{"formula": "H-covered Si(001)-2×1, strained by +1.5% in its plane", "case": "reaction H* + H* → H2(g) (recombinative desorption) at neighbouring atoms of two dimers in one row (Si-H and Si-H), 2.44 nm² cell", "xc": "transition-state theory on ωB97M-V//r2SCAN+rVV10", "remark": "r2SCAN+rVV10 missed its lab check on barriers", "log10 of the rate constant of crossing the barrier in s⁻¹ (400 °C)": -7.1, "log10 of the rate constant of crossing the barrier in s⁻¹ (600 °C)": -2.3, "log10 of the rate constant of crossing the barrier in s⁻¹ (800 °C)": 0.8, "log10 of the rate constant of crossing the barrier in s⁻¹ (1000 °C)": 2.9}
{"formula": "otherwise H-terminated Si(001)-(2×1)", "case": "reaction Cl* + H* → HCl(g) (recombinative desorption) at neighbouring atoms of two dimers in one row (Si-Cl and Sn-H), in-plane supercell area 2.36 nm²", "xc": "transition-state theory on rev-vdW-DF2//r2SCAN+rVV10", "remark": "r2SCAN+rVV10 missed its lab check on barriers; the products lie above the transition state; the saddle may be that of another motion", "log10 of the rate constant of crossing the barrier in s⁻¹ (400 °C)": -0.1, "log10 of the rate constant of crossing the barrier in s⁻¹ (600 °C)": 3.3, "log10 of the rate constant of crossing the barrier in s⁻¹ (800 °C)": 5.4, "log10 of the rate constant of crossing the barrier in s⁻¹ (1000 °C)": 6.8}
{"formula": "Si0.5Ge0.5(100)-(2×1):H (one H per dimer atom)", "case": "etch step (*GeH)(*Si)2SiF + HF(g) + H2O(g) → (*Si)2SiF2 + *GeH2 + H2O(g) (HF breaking the Si-Ge dimer bond, with H2O as the proton's relay), initial d(Si–F) = 1.62 Å, d(Si–Si) = 2.35 and 2.36 Å, d(Si–Ge) = 2.46 Å at the reacting Si, 2.46 Å bond cleaved, 1.22 nm² supercell", "xc": "transition-state theory on RPBE//r2SCAN+rVV10", "remark": "r2SCAN+rVV10 missed its lab check on barriers; one random arrangement of the alloy", "log10 of the rate constant of crossing the barrier in s⁻¹ (from the adsorbed state, 25 °C)": -6.1, "log10 of the rate constant of crossing the barrier in s⁻¹ (from the adsorbed state, 250 °C)": 1.1}
{"formula": "α-cristobalite SiO2(101) with 4.9 single silanols per nm²", "case": "reaction O-MoCl4* + MeOH → O-MoCl3(OMe)* + HCl (co-reactant's ligand exchange; following O-H* + MoCl5 → O-MoCl4* + HCl; the grafted Mo is bonded to one O of the surface), 1.63 nm² cell", "xc": "transition-state theory on HSE06-D3(BJ)//r2SCAN+rVV10 with a ωB97M-V cluster correction", "remark": "r2SCAN+rVV10 missed its lab check on barriers; the products lie above the transition state; the saddle may be that of another motion", "log10 of the rate constant of crossing the barrier in s⁻¹ (from the adsorbed state, 400 °C)": 6.8}
{"formula": "W(110) + 8.0 O nm⁻² (terrace)", "case": "etch step *WO + *O → WO2(g) (the W is an adatom, and takes O from the terrace), 1.13 nm² slab cell", "xc": "transition-state theory on r2SCAN+rVV10", "remark": "not checked against measurements; the products lie above the transition state", "log10 of the rate constant of crossing the barrier in s⁻¹ (25 °C)": 6.2, "log10 of the rate constant of crossing the barrier in s⁻¹ (250 °C)": 8.8, "log10 of the rate constant of crossing the barrier in s⁻¹ (600 °C)": 10.2}
{"formula": "non-crystalline Si3N4 with surface concentrations [NH2] = 4.3 nm⁻² and [NH] = 4.3 nm⁻²", "case": "etch step (*N)3Si(NH2) + HF(g) + NH3(g) → (*N)2SiF(NH2) + *NH + NH3(g) (HF breaking the Si-N back bond, with NH3 as the proton's relay), Si site with initial Si-N bond lengths of 1.72, 1.75, 1.77 and 1.77 Å, cleavage of the 1.77 Å bond, 1.16 nm² surface cell", "xc": "transition-state theory on rev-vdW-DF2//r2SCAN+rVV10", "remark": "r2SCAN+rVV10 missed its lab check on barriers; its edge-sharing tetrahedra may be unusually reactive; one patch of a glass that a learned potential made; one site of one small amorphous model; the surface is metastable, as it has a lower form", "log10 of the rate constant of crossing the barrier in s⁻¹ (from the adsorbed state, 25 °C)": -20.6, "log10 of the rate constant of crossing the barrier in s⁻¹ (from the adsorbed state, 250 °C)": -7.0, "log10 of the rate constant of crossing the barrier in s⁻¹ (from the adsorbed state, 600 °C)": 0.2}
{"formula": "non-crystalline InGaZnO4 with 6.9 surface OH per nm²", "case": "reaction O-TaCl4* + H2O → O-TaCl3(OH)* + HCl (co-reactant's ligand exchange; following O-H* + TaCl5 → O-TaCl4* + HCl; the grafted Ta is bonded to one O and one OH of the surface), in-plane supercell area 1.16 nm²", "xc": "transition-state theory on r2SCAN+rVV10", "remark": "this method missed its lab check on barriers; a higher saddle may lie on the way; one patch of a glass that a learned potential made; other bonds change too", "log10 of the rate constant of crossing the barrier in s⁻¹ (from the adsorbed state, 100 °C)": -3.5, "log10 of the rate constant of crossing the barrier in s⁻¹ (from the adsorbed state, 200 °C)": 0.3, "log10 of the rate constant of crossing the barrier in s⁻¹ (from the adsorbed state, 300 °C)": 2.8, "log10 of the rate constant of crossing the barrier in s⁻¹ (from the adsorbed state, 400 °C)": 4.5}
{"formula": "4H-polytype SiC, (0001) surface with bilayer steps, remaining dangling bonds terminated by H", "case": "reaction C3H8(g) → CH(CH3)2* + H* (dissociative adsorption; CH(CH3)2 goes to the Si atom and H to the C atom) at an atom of a step's edge and a top atom bonded to it (bare C and bare Si), in-plane supercell area 2.62 nm²", "xc": "transition-state theory on r2SCAN+rVV10", "remark": "this method missed its lab check on barriers", "log10 of the rate constant of crossing the barrier in s⁻¹ (from the adsorbed state, 1100 °C)": 9.1, "log10 of the rate constant of crossing the barrier in s⁻¹ (from the adsorbed state, 1350 °C)": 9.8}
{"formula": "otherwise clean Si0.25Ge0.75(001)-2×1, strained to the lattice of Si (−3.0%)", "case": "reaction H* + H* → H2(g) (recombinative desorption) at the two atoms of one dimer (Si-H and Si-H), 2.36 nm² cell", "xc": "transition-state theory on HSE06-D3(BJ)//r2SCAN+rVV10", "remark": "r2SCAN+rVV10 missed its lab check on barriers; one random arrangement of the alloy", "log10 of the rate constant of crossing the barrier in s⁻¹ (300 °C)": -7.1, "log10 of the rate constant of crossing the barrier in s⁻¹ (400 °C)": -4.1, "log10 of the rate constant of crossing the barrier in s⁻¹ (500 °C)": -1.8}
{"formula": "hydroxyl-covered α-Al2O3(0001) surface bearing 15.3 bridging OH groups nm⁻²", "case": "reaction O-H* + Mo(NtBu)2(NMe2)2 → O-Mo(NtBu)2(NMe2)* + HNMe2 (first ligand exchange), in-plane supercell area 1.37 nm²", "xc": "transition-state theory on r2SCAN+rVV10", "remark": "this method missed its lab check on barriers", "log10 of the rate constant of crossing the barrier in s⁻¹ (from the adsorbed state, 100 °C)": 2.5, "log10 of the rate constant of crossing the barrier in s⁻¹ (from the adsorbed state, 200 °C)": 4.4, "log10 of the rate constant of crossing the barrier in s⁻¹ (from the adsorbed state, 300 °C)": 5.6, "log10 of the rate constant of crossing the barrier in s⁻¹ (from the adsorbed state, 400 °C)": 6.4}
{"formula": "hydrogen-passivated germanium (110) surface outside the reaction site", "case": "reaction SiH3* + H* → SiH2* + H2(g) (elimination from an adsorbed fragment; the group's H leaves with the other site's H) at two bonded surface atoms (Ge-SiH3 and Ge-H), in-plane supercell area 1.36 nm²", "xc": "transition-state theory on RPBE//r2SCAN+rVV10", "remark": "not checked against measurements", "log10 of the rate constant of crossing the barrier in s⁻¹ (300 °C)": -4.0, "log10 of the rate constant of crossing the barrier in s⁻¹ (400 °C)": -1.5, "log10 of the rate constant of crossing the barrier in s⁻¹ (500 °C)": 0.4}
{"formula": "otherwise bare GaN(10-10)", "case": "reaction Ga(CH3)2* → GaCH3* + CH3* (decomposition of an adsorbed fragment; the group's CH3 moves to a surface Ga atom that is three or more bonds from its site, and its Ga atom bonds to a surface N atom that is two bonds from its site) at two bonded surface atoms (Ga-H and N-Ga(CH3)2), in-plane supercell area 1.32 nm²", "xc": "transition-state theory on RPBE//r2SCAN+rVV10", "remark": "r2SCAN+rVV10 missed its lab check on barriers", "log10 of the rate constant of crossing the barrier in s⁻¹ (700 °C)": 10.7, "log10 of the rate constant of crossing the barrier in s⁻¹ (900 °C)": 10.9, "log10 of the rate constant of crossing the barrier in s⁻¹ (1100 °C)": 11.1}
{"formula": "anatase-TiO2 (101) surface without adsorbates", "case": "reaction Hf(NMe2)4 → Hf(NMe2)3* + NMe2* (dissociative adsorption), in-plane supercell area 1.16 nm²", "xc": "transition-state theory on r2SCAN+rVV10", "remark": "this method missed its lab check on barriers; a higher saddle may lie on the way; a lower path may exist; crowded by its periodic images", "log10 of the rate constant of crossing the barrier in s⁻¹ (from the adsorbed state, 100 °C)": 2.8, "log10 of the rate constant of crossing the barrier in s⁻¹ (from the adsorbed state, 200 °C)": 4.9, "log10 of the rate constant of crossing the barrier in s⁻¹ (from the adsorbed state, 300 °C)": 6.3, "log10 of the rate constant of crossing the barrier in s⁻¹ (from the adsorbed state, 400 °C)": 7.3}
{"formula": "clean Si(001)-2×1, with its top layer of Sb", "case": "reaction In (adatom) + Sb (top layer) → In (top layer) + Sb (adatom) (an adatom's exchange into the top layer), 2.36 nm² cell", "xc": "transition-state theory on RPBE//r2SCAN+rVV10", "remark": "not checked against measurements; its electronic state is in doubt", "log10 of the rate constant of crossing the barrier in s⁻¹ (400 °C)": 1.9, "log10 of the rate constant of crossing the barrier in s⁻¹ (600 °C)": 4.2, "log10 of the rate constant of crossing the barrier in s⁻¹ (800 °C)": 5.6, "log10 of the rate constant of crossing the barrier in s⁻¹ (1000 °C)": 6.6}
{"formula": "AlN(10-10) with NH2 on every surface Al and H on every surface N, one per atom", "case": "reaction N-H* + Hf(NMe2)4 → N-Hf(NMe2)3* + HNMe2 (first ligand exchange), in-plane supercell area 0.93 nm²", "xc": "transition-state theory on HSE06-D3(BJ)//r2SCAN+rVV10", "remark": "r2SCAN+rVV10 missed its lab check on barriers; a higher saddle may lie on the way; crowded by its periodic images", "log10 of the rate constant of crossing the barrier in s⁻¹ (from the adsorbed state, 100 °C)": 4.5, "log10 of the rate constant of crossing the barrier in s⁻¹ (from the adsorbed state, 200 °C)": 6.2, "log10 of the rate constant of crossing the barrier in s⁻¹ (from the adsorbed state, 300 °C)": 7.4, "log10 of the rate constant of crossing the barrier in s⁻¹ (from the adsorbed state, 400 °C)": 8.2}
{"formula": "hydroxylated m-HfO2(001) with 7.6 bridging OH groups per nm²", "case": "reaction O-H* + (O)2Hf(NMe2)2* → (O)3Hf(NMe2)* + HNMe2 (later ligand exchange; following O-H* + Hf(NMe2)4 → O-Hf(NMe2)3* + HNMe2 and then O-H* + O-Hf(NMe2)3* → (O)2Hf(NMe2)2* + HNMe2; the grafted Hf is bonded to three O of the surface), in-plane supercell area 1.06 nm²", "xc": "transition-state theory on ωB97M-V//r2SCAN+rVV10", "remark": "r2SCAN+rVV10 missed its lab check on barriers; may be largely strain", "log10 of the rate constant of crossing the barrier in s⁻¹ (100 °C)": 2.7, "log10 of the rate constant of crossing the barrier in s⁻¹ (200 °C)": 5.1, "log10 of the rate constant of crossing the barrier in s⁻¹ (300 °C)": 6.6, "log10 of the rate constant of crossing the barrier in s⁻¹ (400 °C)": 7.7}
{"formula": "adsorbate-free Ir(111)", "case": "reaction F* + SiF3* → SiF4 (ligand's removal by a reducing agent's fragment; following SiF4 → SiF3* + F*; the grafted Si is bonded to one Ir of the surface), in-plane supercell area 1.02 nm²", "xc": "transition-state theory on r2SCAN+rVV10", "remark": "not checked against measurements", "log10 of the rate constant of crossing the barrier in s⁻¹ (100 °C)": 7.1, "log10 of the rate constant of crossing the barrier in s⁻¹ (200 °C)": 8.2, "log10 of the rate constant of crossing the barrier in s⁻¹ (300 °C)": 9.0, "log10 of the rate constant of crossing the barrier in s⁻¹ (400 °C)": 9.5}